Simulation summary

SiMe3(NEt2) adsorbed on β-Si3N4(0001) with 6.0 NH2 and 6.0 NH per nm², coverage 0.67 per nm², intact | r2SCAN+rVV10 | deformation energy of the surface: 0.01 eV | deformation energy of the adsorbate: 0.01 eV | interaction energy of the deformed adsorbate and surface: -0.65 eV | nonlocal dispersion term of the adsorption energy: -0.43 eV
polar orthorhombic Hf0.5Zr0.5O2 (space group 29) with cation-site Sc at 6.25% and compensating O vacancies on 1.56% of the O sublattice, (111) thin film, in-plane biaxial strain +3%, one Hf15Zr15Sc2O63 quasirandom supercell, homogeneous ferroelectric switching along the polar/spacer layer-exchange path | r2SCAN meta-GGA (remark: not checked against measurements) | energy of the reversed state relative to the start, with the dopants left in place: -1.7 meV per formula unit | spontaneous polarization (half the charge switched along c): 36.2 μC/cm²
ligand exchange reaction [Ru(NH3)4(H2O)2]²⁺ + NH3 → [Ru(NH3)5(H2O)]²⁺ + H2O in water | ωB97M-V/C-PCM//B3LYP-D4 with no outer waters (remark: the same calculation in ωB97M-V/SMD missed its lab check) | log10 of the binding constant at 25 °C: 6.0
gas-phase ligand-exchange reaction Ga(CH3)3 + TiCl4 → Ga(CH3)2Cl + Ti(CH3)Cl3 | transition-state theory with Eckart tunneling on ωB97M-V//ωB97X-D3(BJ) (remark: not checked against measurements; a lower saddle may exist) | log10 of the reaction probability per collision (100 °C, high-pressure limit): -8.0 | log10 of the reaction probability per collision (200 °C, high-pressure limit): -7.6 | log10 of the reaction probability per collision (300 °C, high-pressure limit): -7.3 | log10 of the reaction probability per collision (400 °C, high-pressure limit): -7.1